First-principles data

When the (100) surface of SrNiSi3 (I4mm) (10.4 Å film) is calculated with DFT-r2SCAN, the surface energy per unit area is 0.96 J m⁻².

We ran DFT-PBEsol on a Ni3V2(001) slab (Cmcm) (4.1 Å thick) and found that its surface energy per unit area is 2.50 J m⁻².

We ran DFT-PBEsol on a Ru3WSi2(101) slab (P4/mmm) (11.0 Å thick) and found that its surface energy per unit area is 3.06 J m⁻².

We ran DFT-r2SCAN on the (110) surface of LaYAgCu (P4mm) (7.5 Å film) and found that its surface energy per unit area is 0.97 J m⁻².

We ran PET-OMat-S (machine-learned potential) on a Eu2PBr(11-20) slab (R-3m) (4.2 Å thick) and found that its surface energy per unit area is 0.57 J m⁻².

When a HfBi2FeO6(010) slab (P2_1/c) (12.0 Å thick) is calculated with DFT-r2SCAN, the surface energy per unit area is 0.79 J m⁻².

We ran PET-OMat-S (machine-learned potential) on a Co2VSi3(11-20) slab (R3m) (5.6 Å thick) and found that its surface energy per unit area is 2.04 J m⁻².

We ran BLYP on the (100) surface of LaIr2Ga2 (P4/nmm) (4.3 Å film) (remark: doubtful: it includes the strain energy of another functional's geometry) and found that its surface energy per unit area is 0.96 J m⁻².